| Compound | Space group | Theory | Computed VBM–CBM gap [eV] |
|---|---|---|---|
| orthorhombic KAuS | Cmcm | HSEsol | 2.89 |
| CaC2O5 | Fdd2 | HSE06 | 7.10 |
| rhombohedral TlNbO3 | R-3 | HSE06 | 3.26 |
| tetragonal PaOs2Si2 | I4/mmm | r²SCAN | 0.00 |